DFT results

| Crystal | Space group | Theory | Result |
|---|---|---|---|
| cubic ZnRh₂Se₄ | Fd3̄m | r2SCAN | 1D u_rms(Zn) at 0 K 0.046 Å; 1D u_rms(Rh) at 0 K 0.033 Å; 1D u_rms(Se) at 0 K 0.037 Å |
| monoclinic Nd₂HgO₄ | C2/m | r2SCAN | 1D u_rms(Nd) at 0 K 0.031 Å; 1D u_rms(Hg) at 0 K 0.035 Å; 1D u_rms(O) at 0 K 0.058 Å |
| orthorhombic MgCd₂S₃ | Imm2 | r2SCAN | 1D u_rms(Mg) at 0 K 0.060 Å; 1D u_rms(Cd) at 0 K 0.046 Å; 1D u_rms(S) at 0 K 0.053 Å |
| orthorhombic La₃ZnO | Imma | r2SCAN+rVV10 | 1D u_rms(La) at 0 K 0.041 Å; 1D u_rms(Zn) at 0 K 0.055 Å; 1D u_rms(O) at 0 K 0.061 Å |